Si$_{0.5}$Ge$_{0.5}$(100)-2×1 with one H saturating the dangling bond of each dimer atom, etch step (*Ge)(*GeH)(*Si)SiF + HF(g) → (*Ge)(*GeH)SiF2 + *SiH (HF breaking the Si-Si back bond), reacting Si initially bonded to F (1.61 Å), Si (2.36 Å), Ge (2.40 Å) and Ge (2.46 Å), breaking the 2.36 Å bond, cell area 1.22 nm² / HSE06-D3(BJ)//r2SCAN+rVV10 with a ωB97M-V cluster correction (remark: not checked against measurements; one random arrangement of the alloy) / pre-reaction adsorption energy (negative = favorable) -0.35 eV / product energy relative to the separated reactants -0.98 eV
Ge(100)-(2×1), with one Br on each dimer atom, etch step (*Ge)2(*GeBr)GeBr + Br2(g) → (*Ge)2GeBr2 + *GeBr2 (Br2 breaking the Ge-Ge dimer bond), 1.28 nm² cell / r2SCAN+rVV10 (remark: not checked against measurements) / pre-reaction adsorption energy (negative = favorable) -0.26 eV / product energy relative to the separated reactants -0.50 eV